## Zn knocked out of GaN at +2% strain
VASP (LDA) results
threshold electron energy for displacement: 326 keV
E$_f$(FP): 7.78 eV
activation energy for return: 0.514 eV
relaxation volume of the pair: 12.8 Å³

## SnTeZr (space group P4/nmm, tetragonal)
DFT-r2SCAN results
density ρ: 7.61 g/cc
energy relative to competing phases: -31 meV atom⁻¹
cohesive energy: 4.52 eV/atom
electronic DOS g(E$_F$): 0.22 per eV per atom
expt.: density 7.826 g/cm³ (tetragonal, calculated from X-ray cell)

## KYTe2 (space group R-3m), start: r²SCAN
G₀W₀@r2SCAN results
minimum direct band gap E$_g$ (G0W0 on r2SCAN): 3.65 eV
smallest vertical gap minus band gap by single-shot GW on r2SCAN orbitals: 1.02 eV

## Ge$_4$MoNi$_3$(101) surface (space group Pm, monoclinic)
PET-MAD (on structures that it relaxed, not DFT) results
dissociative adsorption barrier of gas-phase H$_2$ (MLIP, on MLIP-relaxed structures): 0.00 eV
dissociation barrier of adsorbed H$_2$ (MLIP, on MLIP-relaxed structures): 0.26 eV

## ThCu2Ge2 (space group I4/mmm)
DFT-r2SCAN results
volume: 17.5 Å3/atom

## B$_2$CdO$_6$Pb (space group R$\bar{3}$, rhombohedral)
r2SCAN+rVV10 results
density ρ: 6.50 g/cc
energy relative to competing phases: -15 meV atom⁻¹
cohesive energy: 5.35 eV/atom

## Ca$_3$Se$_7$Sn$_4$ (space group R$\bar{3}$m, rhombohedral)
r2SCAN+rVV10 results
E$_f$: -1.20 eV/atom

## Li4(SO4)S (space group P-42m)
DFT (LDA) results
net spin moment: 0.00 μ_B/atom